Calculated properties

r²SCAN+rVV10 predicts that Y6ZnTe2 (Pnma) has a density of states at the Fermi level of 0.57 per eV per atom. r2SCAN predicts that Ti₄Mn₂Si₅ (Ibam) has a total magnetic moment per atom of 0.00 μ_B/atom. r2SCAN predicts that BaCu₂In₃ (P6/mmm) has an In 5p electron count per atom (filled states) of 2.6 and an In 5p-band center vs. EF (occupied states) of -2.78 eV. r2SCAN gives Ni₂ZnAl₂ (P4/mbm) an imaginary dielectric function ε2 (interband only) at 0.5 eV of 38, an imaginary dielectric function ε2 (interband only) at 0.75 eV of 21, an imaginary dielectric function ε2 (interband only) at 1 eV of 17, an imaginary dielectric function ε2 (interband only) at 1.25 eV of 25, an imaginary dielectric function ε2 (interband only) at 1.5 eV of 35 and an imaginary dielectric function ε2 (interband only) at 2 eV of 23. r2SCAN predicts that Zr6Cu5Zn (Immm) has a Zr 4d electron count per atom (filled states) of 3.3, a Zr 4d-band center vs. EF (occupied states) of -2.00 eV, a Cu 3d electron count per atom (filled states) of 9.6, a Cu 3d-band center vs. EF (occupied states) of -3.37 eV, a Zn 3d electron count per atom (filled states) of 9.9 and a Zn 3d-band center vs. EF (occupied states) of -7.40 eV. r²SCAN+U gives Fe2NbV3(PO4)6 (P1) a mean atomic volume of 12.4 Å3/atom. r2SCAN gives Ca₂Au₄ZnGa₃ (P4̄m2) a resistivity–mean free path product along the worst axis of 24.5 ×10⁻¹⁶ Ω m². r2SCAN predicts that Ba₂(BO₃)Cl (P3̄m1) has a Ba 5p electron count per atom (filled states) of 5.9, a DOS-weighted average of E − E_VBM over occupied Ba 5p states of -11.15 eV, a B 2p electron count per atom (filled states) of 1.1, a DOS-weighted average of E − E_VBM over occupied B 2p states of -3.91 eV, an O 2p electron count per atom (filled states) of 5.2 and a DOS-weighted average of E − E_VBM over occupied O 2p states of -2.29 eV. r²SCAN+rVV10 predicts that C₁₆H₂₀NiO₁₀ (P1̄) has an elastic modulus c11 of 57.9 GPa, an elastic modulus c12 of 13.1 GPa, an elastic modulus c13 of 42.5 GPa, an elastic modulus c22 of 29.4 GPa, an elastic modulus c23 of 13.5 GPa and an elastic modulus c33 of 59.3 GPa. r²SCAN+U gives Ce₂Ge₃O₉ (P1̄) a Ce 5d electron count per atom (filled states) of 1.1, a DOS-weighted average of E − E_VBM over occupied Ce 5d states of -5.10 eV, a Ce 4f electron count per atom (filled states) of 1.2, a DOS-weighted average of E − E_VBM over occupied Ce 4f states of -0.46 eV, a Ge 4s electron count per atom (filled states) of 0.6 and a DOS-weighted average of E − E_VBM over occupied Ge 4s states of -9.92 eV. HSE06 predicts that MnUSe4 (P2/m) has a calculated single-spin-channel band gap of 2.47 eV. r2SCAN gives Pr₂Pt₂In (P4/mbm) an intensity reflection coefficient at 450 nm of 47 %, an intensity reflection coefficient at 550 nm of 47 %, an intensity reflection coefficient at 633 nm of 52 % and an intensity reflection coefficient at 650 nm of 52 %. r2SCAN predicts that La₂AuSn (P2₁/m) has a mean Bader atomic volume of lanthanum of 25.5 Å³, a mean Bader atomic volume of gold of 33.1 Å³ and a mean Bader atomic volume of tin of 37.6 Å³. r2SCAN gives CuAl₇ (Fm3̄m) a real permittivity ε′ at 633 nm of -38 and an imaginary relative permittivity (2nk) at 633 nm of 33. r2SCAN predicts that TmFe₂B₂ (I4/mmm) has an imaginary dielectric function ε2 (interband only) at 0.5 eV of 30, an imaginary dielectric function ε2 (interband only) at 0.75 eV of 32, an imaginary dielectric function ε2 (interband only) at 1 eV of 28, an imaginary dielectric function ε2 (interband only) at 1.25 eV of 27, an imaginary dielectric function ε2 (interband only) at 1.5 eV of 24 and an imaginary dielectric function ε2 (interband only) at 2 eV of 22. r2SCAN gives HfRhGe₂ (Pbam) an imaginary dielectric function ε2 (interband only) at 3 eV of 16 and an imaginary dielectric function ε2 (interband only) at 5 eV of 13.